Task: estimate the r2SCAN with spin–orbit coupling result for electrons in PbZrO4 (I41md).
Answer: Seebeck coefficient at 600 K and a carrier concentration of 1e+18 cm⁻³ -431 μV K⁻¹, Seebeck coefficient at 600 K and a carrier concentration of 1e+19 cm⁻³ -239 μV K⁻¹ and Seebeck coefficient at 600 K and a carrier concentration of 1e+20 cm⁻³ -86 μV K⁻¹